Sc9In2Ga (P4/mmm) | r2SCAN | energy of formation -0.36 eV per atom
monoclinic Rh₃Li₂NaO₆ (C2/m, No. 12) | r2SCAN | energy of formation -1.39 eV per atom
orthorhombic Pd₅IrTi₂ (Pbam, No. 55) | r2SCAN | energy of formation -0.65 eV per atom
tetragonal Tl₂CsBr₂Cl (I4/mmm, No. 139) | r2SCAN+rVV10 | energy of formation -1.37 eV per atom
Rb2NaInAs2 (Ibam) | r2SCAN+rVV10 | energy of formation -0.66 eV per atom
tetragonal Pd₅TiMg₄ (P4/mmm, No. 123) | r2SCAN | energy of formation -0.68 eV per atom
tetragonal MgLa₁₄Sr (P4/mmm, No. 123) | r2SCAN | energy of formation 0.04 eV per atom
Na3DyEr2S6 (C2/m) | r2SCAN | energy of formation -2.15 eV per atom
MnHPO3 (P21/c) | r2SCAN+U | energy of formation -1.97 eV per atom
monoclinic Al₃W₂V₄C₃ (C2/c, No. 15) | r2SCAN | energy of formation -0.42 eV per atom
tetragonal AlGa₂PdY (I4̄m2, No. 119) | r2SCAN | energy of formation -0.76 eV per atom
monoclinic Tm₂NdTl₃Se₆ (C2/m, No. 12) | r2SCAN+rVV10 | energy of formation -1.59 eV per atom
cubic ZrFe₂Si (Fm3̄m, No. 225) | r2SCAN | energy of formation -0.27 eV per atom
monoclinic C₉H₁₁NO₅S (P2₁, No. 4) | r2SCAN+rVV10 | energy of formation -0.46 eV per atom
monoclinic CaSiSe₃ (P2₁/c, No. 14) | r2SCAN+rVV10 | energy of formation -1.16 eV per atom
BaInF5 (C2/c) | r2SCAN | energy of formation -3.38 eV per atom
monoclinic HfAg₂Na₂Se₄ (C2/m, No. 12) | r2SCAN | energy of formation -0.99 eV per atom
hexagonal Zr₅Si₃N (P6₃/mcm, No. 193) | r2SCAN | energy of formation -1.17 eV per atom
tetragonal ZrHf₂Mg (P4mm, No. 99) | r2SCAN | energy of formation 0.03 eV per atom
orthorhombic SnCa₂S₄ (Cmmm, No. 65) | r2SCAN+rVV10 | energy of formation -1.61 eV per atom
trigonal TiPaAlO₆ (P3̄1c, No. 163) | r2SCAN | energy of formation -3.51 eV per atom
monoclinic Pu₂PbCs₃O₉ (Cm, No. 8) | r2SCAN | energy of formation -2.24 eV per atom
orthorhombic PtPd₃Ca₃ (Cmcm, No. 63) | r2SCAN | energy of formation -0.71 eV per atom
triclinic C₁₆H₂₂F₄I₂N₂ (P1̄, No. 2) | r2SCAN+rVV10 | energy of formation -0.26 eV per atom